| crystal | case | method | remark | result |
|---|---|---|---|---|
| dissociation of adsorbed CH3NHCHCH2 into adsorbed CH3NHCCH2 and H on Rh(111) | - | RPBE//rev-vdW-DF2 | - | activation barrier from the adsorbed reactant 0.73 eV; energy of the transition state relative to the gas-phase reactant 0.02 eV |
| perovskite cell of 8 SrTiO3 units with 1 of its strontium atoms replaced by barium | unstressed | PBEsol | not checked against measurements | energy relative to 0.875 perovskite SrTiO3 + 0.125 perovskite BaTiO3 11.4 meV per formula unit |
| the reaction Ta(CH3O)3(NH3)* → Ta(CH3O)3* + NH3* on N-terminated ε-TaN(10-11) | - | harmonic transition-state theory on rev-vdW-DF2 | this method missed its lab check on barriers | log10 of the forward rate constant in s⁻¹ (200 °C) 4.0; log10 of the forward rate constant in s⁻¹ (300 °C) 5.7; log10 of the forward rate constant in s⁻¹ (400 °C) 6.9; log10 of the backward rate constant in s⁻¹ (300 °C, per site at unit coverages) -2.9 |
| amorphous Al2O3 with 7.2 OH per 100 Å² of surface | reaction O-H* + Hf(NMe2)4 → O-Hf(NMe2)3* + HNMe2 (Hf(NMe2)4 = tetrakis(dimethylamido)hafnium) at a full inhibitor layer of acetic acid (bound by AcOH + OH* → C2H3O2* + H2O; 5.4 per nm²), less one molecule per cell,, supercell area of 1.11 nm² | ωB97M-V//r²SCAN+rVV10 | not checked against measurements; from a constrained structure, not a true saddle; one patch of a glass that a learned potential made; the reference layer relaxed to a lower form; the slab has a lower form | transition-state energy (relative to the separated reactants) 0.90 eV; activation barrier (from the adsorbed state) 2.00 eV |
| initially bare diamond(100), with symmetric dimers (2×1), after adsorbing 4.0 H per nm² | removal of one surface atom as CH2(g), 1.01 nm² cell | RPBE//r²SCAN+rVV10 | not checked against measurements; an upper bound; its electronic state is in doubt; r2SCAN+rVV10's magnetism here may be an artefact | removal energy (at the easiest site found, with any ligands taken from the surface) 9.58 eV |
| rhombohedral-stacked MoSe2 bilayer in the AbA BcB configuration | under +1% biaxial strain, stacking listed bottom to top, anions in uppercase | HSE06 on r²SCAN+rVV10 geometries | not checked against measurements | splitting of the top two valence bands at K 54 meV; mean electrostatic potential at the upper layer's atoms minus the lower's -47.9 mV |
| monoclinic (P21/c) ZrO2 with Sc on 6.25% of the cation sites and compensating vacancies on 1.56% of the O sites | clamped to the polar phase's (111) plane at +1% biaxial strain, in its own lowest orientation, one quasi-random Zr30Sc2O63 cell | r²SCAN+rVV10 | - | volume per cation site 33.52 Å³; mean in-plane stress (positive if tensile) -4.4 GPa |
| dissociation of adsorbed CH3N into adsorbed CH2N and H on Cu(111) | - | optB88-vdW//rev-vdW-DF2 | not checked against measurements | reaction energy (each species adsorbed separately) 0.36 eV |